DFT results

Q: What does transition-state theory on CCSD(T)//PBE0-D3(BJ) with Lindemann falloff give for the gas-phase reaction cyclo[C(CH3)CH2CH2CH2CH] → cyclo[C(CH3)CHCH2CHCH] + H2 (remark: the same calculation in ωB97M-V missed its lab check on main-group rates)?
A: The log10(k$_{uni}$/s⁻¹) at 300 °C, 100 Pa N$_{2}$ buffer gas is -9.9.

Task: estimate the LAK ΔSCF on r²SCAN geometries result for an N atom (bonded to 5 Ti at 1.98 to 2.44 Å; 2.7 Å from the defect's centre; in the electrode's outer plane) at interstitial O (1.9 Å into the amorphous ZrO2 from the electrode's outer plane) in a stack of TiN(001)/a-ZrO$_{2}$/TiN(001) stack with 5.2 extra O atoms per nm² (remark: atoms' shifts narrowly missed their lab check; one small model of the interface; includes a wider rearrangement of the stack).
Answer: N 1s core-level binding energy referenced to E$_{F}$ and calibrated against one experimental peak 395.96 eV and N 1s core-electron binding energy (CEBE) minus its mean inside the electrode without the defect -1.26 eV

Q: What does DFT-r2SCAN give for InGaZnO4 (R3m) with Ta on 11.1% of the Ga sites (1.4×10²¹ cm⁻³) (crystal with Ga and Zn in separate layers, periodic array of neutral dopants, at the undoped r2SCAN lattice, no spin-orbit coupling) (remark: the same calculation in HSE06 missed its lab check)?
A: The ΔE$_{BM}$ (pristine host, rigid-band model, equal electron density) is 1.882 eV, the optical effective mass of the undoped host in the rigid-band approximation at the same electron concentration is 0.639 m0 and the ħω_p (unscreened, undoped host in the RBA, equal electron density) is 2.42 eV.

Task: estimate the DFT-r2SCAN result for the tetragonal (P42/nmc) phase of ZrO$_{2}$ doped with In on 6.25% of cation sites, with 1.56% of the O sites vacant for charge compensation (cell and ions relaxed to zero stress, single Zr$_{30}$In$_{2}$O$_{63}$ SQS cell) (remark: not checked against measurements).
Answer: theoretical bandgap energy (counting any defect levels) 4.1 eV

Q: What does DFT-r2SCAN give for Ag on the Al site (AgAl) in 2H-aluminum nitride (lowest formation energy configuration for each q) (remark: not checked against measurements)?
A: The lowest principal value of the defect elastic dipole, q = -2, Fermi energy at the valence-band maximum (expansion positive) is 2.6 eV, the elastic dipole tensor, middle principal component, q = -2, E$_{F}$ at VBM, positive if the defect expands the lattice is 22.0 eV and the largest principal elastic dipole component, q = -2, Fermi level referenced to and set at the VBM (positive sign for lattice dilation) is 22.0 eV.

Task: estimate the ωB97M-V//ωB97X-D3(BJ) result for the gas-phase reaction SiH$_{2}$Cl$_{2}$ + N$_{2}$H$_{4}$ → SiHCl$_{2}$NHNH$_{2}$ + H$_{2}$.
Answer: Eckart tunneling correction factor for the highest transition state at 100 °C 6.8, Eckart tunneling correction factor for the highest transition state at 200 °C 2.8, Eckart tunneling correction factor for the highest transition state at 300 °C 1.9 and Eckart tunneling correction factor for the highest transition state at 400 °C 1.6

Q: What does DD-RSH-CAM give for Cr on the As site (CrAs) in monoclinic arsenic telluride (at the 4i position with 6 Te nearest neighbours at 2.87 Å on average)?
A: The d$_{min}$(Cr–Te), q = 0 is 2.73 Å, the Cr off-site displacement, q = 0 is 0.18 Å, the d$_{min}$(Cr–Te), q = -1 is 2.74 Å and the Cr off-site displacement, q = -1 is 0.09 Å.

Q: What does LAK on r²SCAN geometries give for an O atom (bonded to 3 In; to 4 In without the defect; 3.97 Å from the defect) at interstitial H (charge -1; as H on metal; nearest metals In at 1.9 Å, In at 1.9 Å, In at 3.0 Å, In at 3.1 Å and In at 3.4 Å) in amorphous In-Zn-O with In:Zn = 2:1 (remark: such values missed their lab check; a learned potential made the glass; the structure isn't a minimum in HSE06; usually not the lowest form at this charge)?
A: The ¹⁷O QCC (C_Q) is -2.19 MHz.

Task: estimate the r²SCAN+SOC + Boltzmann transport with a constant mean free path result for D024 Pd$_{3}$Zr (P6$_{3}$/mmc, no. 194) (cell and coordinates from the r²SCAN meta-GGA) (remark: the same calculation in r2SCAN missed its lab check; a component's sign depends on the scattering that is assumed).
Answer: low-field Hall coefficient R$_{0}$ for H ∥ a at T = 295 K -1.51 ×10⁻¹⁰ m³/C, R$_{H}$ (ordinary, B → 0, B ∥ c, T = 295 K, negative if electron-like) 17.0 ×10⁻¹⁰ m³/C and ordinary Hall effect (OHE) coefficient averaged over orientations at 295 K (weak field, negative for electrons) 4.64 ×10⁻¹⁰ m³/C

Q: What does r²SCAN with semicore states give for an O atom (bonded to 2 In and 2 Ga at 1.91 to 2.19 Å) in non-crystalline In–Ga–Zn oxide with [In]:[Ga]:[Zn] = 3:1:1 (defect-free, melt-quenched sample 1) (remark: such values missed their lab check; a learned potential made the glass)?
A: The ¹⁷O QCC (C_Q) is -2.25 MHz.

Q: What does r²SCAN ΔSCF on r²SCAN+rVV10 geometries give for a surface O atom (bonded to 6 La; 3.2 Å below the surface's top heavy atom; one of 2 alike) of hydroxylated hexagonal La2O3(0001), with 10.0 OH per nm² (remark: its lab check passed, but had no case like this; one of several forms of this termination; the surface is metastable, as it has a lower form; the substrate's O line converged slowly; a little less sure, as it converged slowly)?
A: The O 1s core-level shift with respect to the substrate line is -0.26 eV and the relaxation contribution to the O 1s chemical shift with respect to the substrate peak is -0.09 eV.

Task: estimate the HISS result for a-Al$_{2}$O$_{3}$/a-InGa$_{3}$Zn$_{2}$O$_{8}$ interface with a nearby oxygen vacancy (5.1 Å into the amorphous Al2O3 from interface 2, total charge 0, reaction: the O vacancy + H2 → 2 H on its cations) (remark: one path at one site in one model; not checked against measurements).
Answer: transition-state energy, E$_{TS}$, with the bare neutral site and H$_{2}$ in the gas phase as the energy zero 1.47 eV and ΔE$_{FS}$ vs. neutral site + H$_{2}$(g) -0.60 eV

Q: What does B2GP-PLYP-D3(BJ)//ωB97X-D3(BJ) give for the gas-phase dissociation ZnMe2(PMe3) → ZnMe2 + PMe3 (remark: not checked against measurements)?
A: The ΔE$_{diss}$(0 K) is 0.30 eV.

Q: What does optB88-vdW//r²SCAN+rVV10 give for the reaction MoO2Cl2 → MoO2Cl* + Cl* at a full inhibitor layer of trimethoxy(phenyl)silane (bound by SiPh(OMe)3 → SiC9H13O3* + ½ H2; 1.3 per nm²) on bare Mo(110) surface (surface cell area 1.54 nm²) (remark: not checked against measurements; an unconfirmed saddle)?
A: The apparent activation energy relative to the separated reactants is -4.12 eV and the activation barrier relative to the adsorbed state is 0.22 eV.

Q: What does a collision-limit estimate on PBE0-D3(BJ) give for the gas-phase reaction GeMe3(CF3) → GeMe2(CF3) + Me (remark: not checked against measurements)?
A: The upper bound on log10(k∞/s⁻¹) at 200 °C is -17.7, the upper bound on log10(k∞/s⁻¹) at 300 °C is -11.4 and the upper bound on log10(k∞/s⁻¹) at 400 °C is -6.9.

Q: What does DFT-HSE06 give for polar o-HfO$_{2}$ co-doped on the cation sublattice with Gd (12.5%) and Ta (12.5%) (cell and ions relaxed to zero stress, single Hf$_{24}$Gd$_{4}$Ta$_{4}$O$_{64}$ SQS cell) (remark: not checked against measurements)?
A: The Hill bulk modulus, B$_{H}$ is 188 GPa and the Hill-averaged shear modulus is 103 GPa.

Q: What does DFT-r2SCAN give for an O atom (neighbours Ga at 1.91 Å (which has 4 O), Zn at 1.97 Å (4 O), Zn at 2.03 Å (4 O), Zn at 2.03 Å (4 O)) in amorphous Ga-Zn-O with Ga:Zn = 1:5 (defect-free, melt-quenched sample 1) (remark: not checked against measurements; a learned potential made the glass)?
A: The initial-state O 1s binding energy relative to the average for oxygen in the defect-free film is 0.39 eV.

Q: What does r²SCAN+rVV10 give for CoCp2 adsorbed on amorphous Al2O3 with 7.2 OH per nm² (coverage 0.90 per nm², intact) (remark: one small patch, and a learned potential made the glass; the surface is metastable, as it has a lower form)?
A: The E$_{def}$(surface) is 0.04 eV, the distortion energy of the adsorbate, E$_{dist}$,ads is 0.01 eV, the interaction energy of the strained adsorbate and surface in the distortion/interaction analysis is -0.90 eV and the dispersion component of the adsorption energy from the nonlocal correlation functional is -0.50 eV.

Task: estimate the RPBE//rev-vdW-DF2 result for the reaction N(CH3)2* + HI* → HN(CH3)2* + I* on W(110) (remark: not checked against measurements).
Answer: surface reaction energy ΔE, each adsorbate in its own cell -1.85 eV

Q: What does TASK on r²SCAN geometries give for C2/m β-Ga$_{2}$O$_{3}$ with 1.67% Sb substitution on the Ga sublattice (6.3×10²⁰ dopants/cm³) (neutral impurity under periodic boundary conditions, site surrounded by 6 O, site-symmetry group m (C$_{s}$), cell held at the undoped r2SCAN lattice, without spin-orbit coupling) (remark: not checked against measurements; another form is close in energy, and other methods may prefer it)?
A: The dopant-induced VB edge shift (host-core reference) is -0.010 eV, the spectral weight P$_{Km}$(k) of the valence band edge state is 98 % and the fraction of the valence band edge state on antimony is 0.1 %.

Task: estimate the r²SCAN+rVV10 on rescaled rev-vdW-DF2 geometries result for Ni/Si-terminated NiSi(111) with F in a subsurface interstitial position (axes b < a < c, the most weakly bound atom of an adsorbed layer of 10.4 F atoms/nm² (8 per cell), with the others left on the surface, most stable site 2.15 to 4.3 Å deep) (remark: the same calculation in rev-vdW-DF2 missed its lab check on pure metals; a host atom moved far off its site; reference state: metastable, as a structure with a displaced host atom lies lower).
Answer: ΔE relative to on-surface F 2.62 eV

Q: What does ωB97M-V//r²SCAN+rVV10 give for the reaction Zr* + 4 F* + 3 HCl(g) → Zr vacancy + ZrFCl3(g) + 3 HF(g) at a top Zr atom (originally bonded to 6 F) on glassy ZrF$_{4}$ (1.39 nm² supercell) (remark: r2SCAN+rVV10 missed its lab check on which materials etch; one site of one small amorphous model)?
A: The overall energy of reaction per atom etched is 3.63 eV.

Task: estimate the r²SCAN on r²SCAN+rVV10 geometries result for a vacuum-separated Hf$_{0.5}$Zr$_{0.5}$O$_{2}$ (001) slab containing 6 cation planes and constructed from the non-centrosymmetric orthorhombic structure (space group Pca2_1) (polar axis c, Hf and Zr in alternate planes, with 2 × (F⁻ added on the positive face and O replaced by F on the negative face) per 26 Å² cell, faces named by its polarization as cut) (remark: not checked against measurements).
Answer: relative energy of the parent bulk polymorph, referenced to bulk monoclinic P21/c 55.3 meV per cation

Q: What does optB88-vdW//rev-vdW-DF2 give for the reaction C2H2* → 2 CH* on Al-terminated γ-TiAl(110) (remark: the same calculation in rev-vdW-DF2 missed its lab check)?
A: The energy barrier for the surface reaction from the adsorbed initial state is 0.29 eV and the transition-state energy relative to the gas-phase reactant is -2.31 eV.